compound, space group, method, remark, result
R3̄m GaGeTe(0001) on a F4̄3m GaAs(111)B substrate, -, r²SCAN+rVV10, -, work of separation per unit area 0.360 J m-2; shortest interatomic distance across the interface 2.71 Å; interface dipole Δ -0.851 eV
Fm3̄m TiN(100) on an I4̄2m Cu₂ZnSiTe₄(001) substrate, -, r²SCAN+rVV10, -, shortest interatomic distance across the interface 1.94 Å; interface dipole Δ -1.12 eV
F4̄3m AlP(100) on a P2₁/c Bi₂O₃(101̄) substrate, -, r²SCAN+rVV10, -, work of separation per unit area 1.77 J m-2; shortest interatomic distance across the interface 1.70 Å; interface dipole Δ 1.27 eV
P4̄2₁m BaSe₃(100)/P6₃/mmc WSe₂(0001) junction, -, r²SCAN+rVV10 with HSE06 band edges, -, valence-band edge of the film above that of the substrate -0.688 eV; conduction-band edge of the film above that of the substrate -0.246 eV
(101̄0) Ti₅CuBi₃ surface, "P6₃/mcm, No. 193", r²SCAN+rVV10, -, electron work function 4.2 eV
1L-CaI₂/1L-ZrS₂, -, HSE06 with r²SCAN's spin-orbit shift, -, calculated Eg(bottom layer) 1.98 eV; calculated Eg(top layer) 4.65 eV
P6₃/mmc WS₂(0001) on a F4̄3m CdSe(111)A substrate, -, r²SCAN+rVV10, -, work of separation per unit area 0.187 J m-2; shortest interatomic distance across the interface 3.17 Å; interface dipole Δ 0.130 eV
"Pm3̄m NiAl(111) on a Pm3̄m PdCu₃(111) substrate, fit 3", -, r²SCAN+rVV10, -, work of separation per unit area 3.37 J m-2; shortest interatomic distance across the interface 2.37 Å; work function of the film minus that of the substrate -0.485 eV
"Pm-3m TiIr3(110) on Fm-3m Pd(110), fit 3", -, r²SCAN+rVV10, -, work of separation per unit area 5.45 J m-2; shortest interatomic distance across the interface 2.68 Å; work function of the film minus that of the substrate -0.119 eV
P6̄m2 GaSe(0001) on a P6₃/mmc MoS₂(0001) substrate, -, r²SCAN+rVV10, -, work of separation per unit area 0.265 J m-2; shortest interatomic distance across the interface 3.54 Å; interface dipole Δ -0.0799 eV
Fm3̄m Cs₂PbCl₆(110)/F4̄3m ZnS(110) junction, -, r²SCAN+rVV10 with HSE06 band edges, -, valence-band edge of the film above that of the substrate -1.92 eV; conduction-band edge of the film above that of the substrate -2.91 eV
V₃Si/Cd₂SeTe(110) contact, -, r²SCAN with HSE06 band edges, this method failed a lab check: a barrier's change between two contacts on one III–V crystal; this method failed a lab check: a barrier's change between two nitrides or other such compounds on Si or Ge, electron Schottky barrier -0.349 eV; hole Schottky barrier 1.45 eV
P3̄m1 La₂O₃(0001)/I4/mmm Tb₂O₂Te(101) junction, -, r²SCAN+rVV10 with HSE06 band edges, 4f levels left out, valence-band edge of the film above that of the substrate -2.66 eV; conduction-band edge of the film above that of the substrate 0.848 eV
Pm-3m YMg(100) on Fm-3m BaO(100), -, r²SCAN+rVV10, -, shortest interatomic distance across the interface 2.17 Å; interface dipole Δ 2.14 eV
P21/c Pt5Se4(001) on I4/mmm Ca4As2O(001), -, r²SCAN+rVV10, this method failed a lab check: work of separation, work of separation per unit area 1.25 J m-2
R3m MoS₂(0001) on a F4̄3m AlP(110) substrate, -, r²SCAN+rVV10, -, work of separation per unit area 0.250 J m-2; shortest interatomic distance across the interface 3.31 Å; interface dipole Δ 0.0690 eV